DFT results

With PET-OMat-S (machine-learned potential), we obtain for NbScBa₂O₆ in P4/mmm (-2% biaxial strain in the (001) plane) a strain energy E_s of 11.64 meV/atom and a mean in-plane stress (negative in compression) of -6.672 GPa.
With DFT-PBEsol, we obtain for ordered Hf₀.₅Zr₀.₅O₂ in P2₁ (+2.4% biaxial strain in the (001) plane, other dimensions held) (remark: doubtful) a strain energy E_s of 19.76 meV/atom.
With MACE-MPA-0 (machine-learned potential), we obtain for Sn₂Mn₃V₃ in Pm (+2% uniaxial strain along [010]) a strain energy E_s of 2.725 meV/atom and a uniaxial stress (tension positive) of 2.901 GPa.
Calculations on SiO₂ in Fd3̄m (-1.2% uniaxial strain along [111]) with PET-OMAD-S+D3(BJ) (machine-learned potential) yield a strain energy E_s of 1.505 meV/atom and a uniaxial stress (tension positive) of -2.351 GPa.
With PET-OMAD-S (machine-learned potential), we obtain for Si₆C₅Ge in Cm (+2.4% biaxial strain in the (001) plane, other dimensions held) a strain energy E_s of 17.90 meV/atom and a mean in-plane stress (negative in compression) of 9.709 GPa.
With DFT-PBE, we obtain for Al₂GaInO₆ in Cm (-3% uniaxial strain along [100]) a strain energy E_s of 1.561 meV/atom and a uniaxial stress (tension positive) of -1.089 GPa.
With MACE-MPA-0 (machine-learned potential), we obtain for VTiO₄ in P2₁/c (+0.5% biaxial strain in the (001) plane) a strain energy E_s of 0.500 meV/atom and a mean in-plane stress (negative in compression) of 1.504 GPa.
Calculations on VNbTi₂O₈ in Cmm2 (+3.6% uniaxial strain along [010], other dimensions held) with MACE-MPA-0 (machine-learned potential) yield a strain energy E_s of 10.77 meV/atom and a uniaxial stress (tension positive) of 8.071 GPa.
With DFT-PBEsol, we obtain for GeSiCSn in Pmn2₁ (-2% uniaxial strain along [001]) a strain energy E_s of 2.787 meV/atom and a uniaxial stress (tension positive) of -2.332 GPa.
Calculations on TiSiO₄ in P2 (+1.5% uniaxial strain along [001]) with DFT-PBEsol yield a strain energy E_s of 0.466 meV/atom and a uniaxial stress (tension positive) of 0.627 GPa.
Calculations on rhombohedral graphite (C) (+2% biaxial strain in the (0001) plane) with GFN1-xTB (tight binding) yield a strain energy E_s of 30.22 meV/atom and a mean in-plane stress (negative in compression) of 27.01 GPa.
With SevenNet-l3i5 (machine-learned potential), we obtain for Al₇Co in Pmmm (+0.5% biaxial strain in the (001) plane) (remark: doubtful: it relaxed to a cell whose proportions differ from the given one's by over 8%) a strain energy E_s of 0.161 meV/atom and a mean in-plane stress (negative in compression) of 0.340 GPa.
With MACE-MPA-0 (machine-learned potential), we obtain for AlCuCoW in P4mm (+1% uniaxial strain along [100]) a strain energy E_s of 0.626 meV/atom and a uniaxial stress (tension positive) of 1.498 GPa.
With PET-MAD-S 1.6 (machine-learned potential), we obtain for AlNbHfC in P3̄m1 (+3% uniaxial strain along [0001]) a strain energy E_s of 7.334 meV/atom and a uniaxial stress (tension positive) of 4.896 GPa.
With PET-OMat-S (machine-learned potential), we obtain for wurtzite CdTe in P6₃mc (+2.25% shear strain between [0001] and [1-100]) a strain energy E_s of 0.577 meV/atom and a shear stress of 0.239 GPa.
Calculations on a 2D sheet of Pt₂Hf₂Se₃S₅ (+0.75% biaxial strain in its plane) with PET-MAD-S 1.6+D3(BJ) (machine-learned potential) yield a strain energy E_s of 0.767 meV/atom and a mean in-plane stress (σ_xx + σ_yy)/2 (negative in compression) of 0.443 N/m.